We ran DFT (PBEsol) on IrRu₃Si₄ (Pm, No. 6) (on the lattice of IrNi3Si4) and found that its mean nearest-neighbour distance is 2.344 Å and its average Ru-site bond length (10 nearest neighbors) is 2.515 Å.
When Cs₂SnPbCl₃Br₃ (Pm, No. 6) (at 1.5 GPa) is calculated with DFT (PBE) (remark: doubtful), the mean nearest-neighbour distance is 2.991 Å, the smallest first-neighbour distance of chlorine is 2.763 Å and the maximum first-shell bond length around chlorine is 2.872 Å.